Simulation summary

Within DFT (LDA), a neutral Mo vacancy defect in rhombohedral Mo3S3Br (R-3, No. 148) (28-atom cell) is found to have an electronic DOS in a window of about ±0.4 eV centered on the Fermi energy of 0.443 states/eV per atom.
Within rVV10, Bi substituting for Se (site 2 of 3) in ZrSe3 (P21/m) (1 in 24) is found to have an electronic DOS in a window of about ±0.4 eV centered on the Fermi energy of 0.246 states/eV per atom.
Within DFT (PBEsol), Zn substituting for Cu in Zr3NiCu2Al3 (P31m) (1 in 6) is found to have an electronic DOS in a window of about ±0.4 eV centered on the Fermi energy of 0.524 states/eV per atom.
Fe replacing Co (8-fold site) in hexagonal Co5Si3 (P63/mcm, No. 193) (1 in 20) was studied in DFT (PBEsol), where its electronic DOS in a window of about ±0.4 eV centered on the Fermi energy equals 0.944 states/eV per atom, its spin polarisation in the vicinity of the Fermi level equals -43.68 %, its cell spin magnetic moment equals 11.83 μB and its largest atomic spin magnetic moment equals 1.101 μB.
W replacing Ti in cubic TiFe4In (F-43m, No. 216) (1 in 4) was studied in BEEF-vdW (remark: doubtful), where its electronic DOS in a window of about ±0.4 eV centered on the Fermi energy equals 0.797 states/eV per atom, its spin polarisation in the vicinity of the Fermi level equals -3.33 %, its cell spin magnetic moment equals 27.3 μB and its largest atomic spin magnetic moment equals 2.032 μB.
Within DFT (PBEsol), tetragonal SrScP (P4/nmm, No. 129) is found to have an electronic DOS in a window of about ±0.4 eV centered on the Fermi energy of 0.892 states/eV per atom.
Within DFT (PBEsol), a neutral C interstitial in cubic Nb11W5 (Pm-3m, No. 221) (32-atom cell) is found to have an electronic DOS in a window of about ±0.4 eV centered on the Fermi energy of 0.849 states/eV per atom.
A neutral Rh-on-Zn antisite (next to 12 Zn) in RhZn7 (Fm-3m) (32-atom cell) was studied in HISS, where its electronic DOS in a window of about ±0.4 eV centered on the Fermi energy equals 0.289 states/eV per atom.
rhombohedral Ga4AlPSb4 (R3m, No. 160) was studied in N12, where its electronic DOS in a window of about ±0.4 eV centered on the Fermi energy equals 0.051 states/eV per atom.
Within DFT (PBEsol), Hf replacing Ca in hexagonal CaFe2Ni3 (P6/mmm, No. 191) (1 in 6) is found to have an electronic DOS in a window of about ±0.4 eV centered on the Fermi energy of 0.873 states/eV per atom, a spin polarisation in the vicinity of the Fermi level of -57.86 % and a largest atomic spin magnetic moment of 2.661 μB.
Pt5Ni3 (P4/mmm) was studied in DFT (r2SCAN), where its electronic DOS in a window of about ±0.4 eV centered on the Fermi energy equals 0.962 states/eV per atom, its spin polarisation in the vicinity of the Fermi level equals -49.53 % and its largest atomic spin magnetic moment equals 1.006 μB.
Within vdW-DF2, a neutral In self-interstitial in trigonal La9In3C2 (P-3m1, No. 164) (28-atom cell) is found to have an electronic DOS in a window of about ±0.4 eV centered on the Fermi energy of 0.893 states/eV per atom.